BaSrCo₄P₈ (P4/mmm) by PBEsol -> volume 16.6 Å³ per atom
PdIn₂F₅ (P4/mmm) by WC -> density of states within about 0.2 eV of the Fermi level 0.066 states/eV per atom